Within r2SCAN, Ca3 Fe4 Sn13 (space group Pm-3n) (remark: the magnetic order is undecided) is found to have a largest site-resolved magnetic moment of 2.41 Bohr magnetons, a spontaneous magnetization of 0.05 T, a Fermi-level spin polarization magnitude of 2 % and an energy of the lowest non-ferromagnetic order relative to the ferromagnetic state of -15 meV per magnetic atom.

Al1 Se1 Si1 (space group R-3m) was studied in r²SCAN+rVV10, where its cell volume per atom equals 23 A^3/atom.

Within r2SCAN, Cu1 O4 Sc2 (space group P2<sub>1</sub>/c) is found to have a largest site-resolved magnetic moment of 0.63 Bohr magnetons.

Within r²SCAN+rVV10, Mo1 O7 Si2 (space group P2<sub>1</sub>) is found to have a crystal density of 3.36 g/cm^3, an E<sub>hull</sub> (compound itself excluded from the hull) of 34 meV per atom and a cohesive energy (E<sub>coh</sub>) of 6.19 eV/atom.

Y2MoFe3 (space group P63/mmc) was studied in PBEsol, where its bulk elastic modulus equals 130 GPa.

Within r2SCAN, Nb1 O3 Y1 (space group Pma2) is found to have a crystal density of 6.00 g/cm^3, an E<sub>hull</sub> (compound itself excluded from the hull) of -27 meV per atom and a cohesive energy (E<sub>coh</sub>) of 7.13 eV/atom.

Within r²SCAN+rVV10, Ag1 Ge1 Si1 Te4 (space group C2/m) is found to have a heat of formation of 0.0 eV/atom.

Within r2SCAN, Ge2 Ta1 V1 (space group C2/c) is found to have a heat of formation of -0.3 eV/atom.

Within r2SCAN, Ga2 O6 Ti1 Zn1 (space group Cm) is found to have a magnetic moment of 0.0 Bohr magnetons per atom.

Cu3NiO4 (space group P-1) was studied in r²SCAN+U, where its largest site-resolved magnetic moment equals 1.65 Bohr magnetons, its spontaneous magnetization equals 0.00 T and its energy of the lowest non-ferromagnetic order relative to the ferromagnetic state equals -52 meV per magnetic atom.

delafossite AgRhO2 (space group R-3m) was studied in r2SCAN, where its crystal density equals 7.91 g/cm^3 and its cohesive energy (E<sub>coh</sub>) equals 4.22 eV/atom.

Within r²SCAN+rVV10, Al2 Ga4 S3 Te3 (space group Cm) is found to have a computed E<sub>g</sub> (direct) of 1.16 eV.

O6 Ra1 Sn1 W1 (space group Pnma) was studied in r2SCAN, where its magnetic moment equals 0.0 Bohr magnetons per atom.

Within r2SCAN, the (110) facet of Hf1 Ti7 (space group Im-3m) (remark: perhaps lowered by a distortion) is found to have a surface energy γ of 1.8 J m⁻².

double perovskite Ca<sub>2</sub>NiWO<sub>6</sub> was studied in r²SCAN+U, where its heat of formation equals -2.6 eV/atom.

K2 O3 Zn2 (space group P4<sub>2</sub>/mbc) (no spin) was studied in r2SCAN, where its heat of formation equals -1.3 eV/atom.